First-principles data

MoReB (Fmmm, No. 69); DFT-r2SCAN; net spin moment 0.00 Bohr magnetons per atom